Computed values

formula & space group & theory & result \\
\hline
Ni$_8$Si$_2$P & C2/m & DFT (r2SCAN) & shortest Ni–P distance 2.16 Å; shortest Ni–Si distance 2.24 Å \\
Ba$_2$Pt$_3$CuSn$_4$ & P$\bar{4}$m2 & DFT (r2SCAN) & shortest Cu–Sn distance 2.70 Å; shortest Pt–Sn distance 2.70 Å; shortest Ba–Pt distance 3.52 Å \\
Co$_2$Ta$_4$Se$_{13}$ & C2/m & r²SCAN+rVV10 & shortest Co–Se distance 2.36 Å; shortest Ta–Se distance 2.50 Å; closest Se–Se contact distance 2.62 Å \\
CaNi$_2$Al$_2$ & P4/nmm & DFT (r2SCAN) & shortest Ni–Al distance 2.37 Å; shortest Ca–Ni distance 3.11 Å \\
Ce$_2$O(CN$_2$)$_2$ & C2/c & DFT (r2SCAN) & shortest C–N distance 1.22 Å; shortest Ce–O distance 2.37 Å \\
LiCa$_2$Zn$_2$P$_3$ & P6$_3$/mmc & DFT (r2SCAN) & shortest Li–P distance 2.36 Å; shortest Zn–P distance 2.46 Å; shortest Ca–P distance 2.95 Å \\
EuMg$_2$Sb$_2$ & P$\bar{3}$m1 & r²SCAN+rVV10 & shortest Mg–Sb distance 2.85 Å; shortest Eu–Sb distance 3.32 Å \\
Eu2P3O10 & Cm & DFT (r2SCAN) & shortest P–O distance 1.49 Å; shortest Eu–O distance 2.46 Å \\